Computed values

Task: estimate the HSE06-D3(BJ)//r2SCAN+rVV10 result for the reaction N-H* + Ge(NMe2)4 → N-Ge(NMe2)3* + HNMe2 (first ligand exchange) on (0001) face of β-Si₃N₄ bearing 6.0 NH₂ and 6.0 NH per 100 Å² (1.50 nm² cell).
Answer: lowest unoccupied orbital energy of the slab on the vacuum scale after the step, once any gaseous product has left -0.86 eV

Task: estimate the HSE06-D3(BJ)//r2SCAN+rVV10 result for the reaction Y-O-H* + ZnEt2 → Y-O-ZnEt* + C2H6 (next cycle's ligand exchange; following O-H* + YCp3 → O-Y(C5H5)2* + CpH and then O-Y(C5H5)2* + H2O → O-Y(C5H5)(OH)* + CpH and then O-Y(C5H5)(OH)* + H2O → O-Y(OH)2* + CpH; the grafted Y is bonded to three O and one OH of the surface) on α-cristobalite SiO₂(101) at a hydroxyl coverage of 4.9 nm⁻² (one OH per silanol Si) (1.63 nm² cell) (remark: a surface group had already gained or lost an atom, unlike in the equation; the reference surface relaxed to a lower form; the starting fragment isn't quite the equation's).
Answer: lowest unoccupied orbital energy of the slab on the vacuum scale after the step, once any gaseous product has left -1.28 eV

Task: estimate the r2SCAN+rVV10 result for the etch step (*Ge)2(*GeH)Ge• + CH2F2(g) → (*Ge)2(*GeH)GeF + CH2F(g) (the dangling bond taking F from CH2F2) on Ge(100)-(2×1), with one H on each dimer atom (1.28 nm² cell) (remark: its k-points omit Γ, so the gap may be too wide).
Answer: lowest unoccupied orbital energy ε_LUMO of the slab relative to E_vac (post-step, any volatile product removed) -3.83 eV

Task: estimate the HSE06-D3(BJ)//r2SCAN+rVV10 result for the reaction Si-H* + AlMe3 → Si-AlMe2* + CH4 (ligand exchange on a hydrogen-ended surface) on 4H-SiC(0001) with one H adatom on each top-layer Si (0.98 nm² cell) (remark: on the hexagonally stacked one of this polytype's two terraces).
Answer: lowest unoccupied orbital energy of the slab on the vacuum scale after the step, once any gaseous product has left -2.89 eV

Q: What does HSE06-D3(BJ)//r2SCAN+rVV10 give for the reaction O-SiH(NMe2)2* + H2O → O-SiH(NMe2)(OH)* + HNMe2 (co-reactant's ligand exchange; following O-H* + SiH(NMe2)3 → O-SiH(NMe2)2* + HNMe2; the grafted Si is bonded to one O of the surface) on hydroxylated m-HfO₂(1̄11) with 2.3 terminal and 2.3 bridging OH per nm² (1.31 nm² cell)?
A: The lowest unoccupied orbital energy of the slab on the vacuum scale after the step, once any gaseous product has left is -1.54 eV.

Q: What does HSE06-D3(BJ)//r2SCAN+rVV10 give for the reaction O-H* + ZnMe2 → O-ZnMe* + CH4 (first ligand exchange) on a-InGaZnO₄ slab with a surface OH concentration of 6.9 per nm² (1.16 nm² cell) (remark: one patch of a glass that a learned potential made)?
A: The lowest unoccupied orbital energy of the slab on the vacuum scale after the step, once any gaseous product has left is -3.67 eV.

Q: What does r2SCAN+rVV10 give for the reaction Si-H* + InMe3 → Si-InMe2* + CH4 (ligand exchange on a hydrogen-ended surface) on H-passivated Si(110) with a single H on every outermost Si atom (1.25 nm² cell) (remark: its k-points omit Γ, so the gap may be too wide)?
A: The lowest unoccupied orbital energy of the slab on the vacuum scale after the step, once any gaseous product has left is -3.14 eV.